Computed values

The band of the rock of CH3 bonded to Si (the 2nd highest in wavenumber of 3 such; one mode per cell) at the reacting site before the step O-H* + HfCl4 → O-HfCl3* + HCl on α-cristobalite SiO2(101) with 2.4 OSiMe3 and 2.4 OH per nm² (1.6 nm² cell) was studied in rev-vdW-DF2 (remark: such values missed their lab check in r2SCAN+rVV10; one of several forms of this termination; less sure, as it couples to atoms that were held), where its harmonic wavenumber equals 729 cm^-1.